Computed values

We ran DFT-r2SCAN on a Zn atom (bonded to 4 O; 2.22 Å from the defect) at interstitial H (charge -1; as a hydroxyl; nearest metals Zn at 2.2 Å, Zn at 2.5 Å, Ga at 2.7 Å, Ga at 2.8 Å and Ga at 3.0 Å) in amorphous ternary oxide containing gallium and zinc in a mole ratio of 1 to 1 (remark: such values missed their lab check; a learned potential made the glass; metals trap two of the electrons) and found that its C_Q(⁶⁷Zn) is 25.7 MHz and its asymmetry parameter of the nuclear quadrupole interaction is 0.06.

We ran RPBE on r²SCAN geometries on Sb on Hf's site in amorphous Hf41Si11N48 (mean over sites) (remark: not checked against measurements; a learned potential made the glass; some hops differ from the host atom's; only 2 sites gave a value; sites were chosen for an easy hop of the host's atom) and found that its binding energy to a neighboring Hf vacancy (positive = attractive) is -0.66 eV and its vacancy-assisted diffusion activation energy measured from the Hf self-diffusion value (difference of migration barriers, less the binding to the vacancy) is 0.03 eV.

When the dissociation of adsorbed H2 into 2 adsorbed H on Al/Sc-terminated Al3Sc(111) precovered with CH3 at 8.6 per nm² (1.16 nm² surface supercell) is calculated with optB88-vdW//rev-vdW-DF2 (remark: the same calculation in rev-vdW-DF2 missed its lab check on clean surfaces' barriers; it binds differently on the clean surface), the difference in gas-referenced transition-state energy between the covered and clean surfaces (covered − clean) is 0.32 eV.

When bismuth solute at the Σ7 CSL symmetric tilt boundary (321)[-111] in fcc copper (segregation site: most open Cu, boundary area per solute atom = 0.96 nm²) is calculated with DFT-r2SCAN (remark: this method missed its lab check), the ΔE_seg (bulk Cu substitutional reference, negative = exothermic segregation) is -1.23 eV.